* HfSnO4 (Pmmn): SCAN (remark: doubtful: it includes the strain energy of another functional's geometry) formation energy -2.8 eV per atom